Calculations on half-Heusler TiPtGe (F-43m) with HSE06 yield a V/N of 17.4 Å³/atom.
With r²SCAN, we obtain for SrNiPdSi (P-6m2) a heat of formation of -0.59 eV atom⁻¹.
Calculations on cubic CoNbSi (F-43m) with HSEsol yield a calculated electronic band gap of 1.57 eV.
Calculations on tetragonal Ag<sub>4</sub>RuSc<sub>5</sub> (P4/mmm) with PBEsol yield a calculated electronic band gap of 0.00 eV.
With r²SCAN, we obtain for Ru6Ga5P (Immm) a heat of formation of -0.37 eV atom⁻¹.
With HSE06+D3, we obtain for monoclinic C<sub>22</sub>H<sub>18</sub>B<sub>2</sub> (P2<sub>1</sub>/c) (at 2 gigapascals) a calculated electronic band gap of 2.73 eV.
Calculations on trigonal ReW<sub>3</sub>S<sub>7</sub>Te (P3m1) with SOGGA yield a calculated electronic band gap of 0.00 eV.
Calculations on orthorhombic Na<sub>5</sub>CsAs<sub>2</sub> (Immm) with r²SCAN yield a V/N of 33.2 Å³/atom.